## film of cubic NaF(100) on rhombohedral YOF(0001)
r2SCAN+rVV10 results
ideal work of separation: 0.473 J m-2
shortest nearest-neighbour distance across the interface: 2.22 Å
interface dipole (ID): -1.07 eV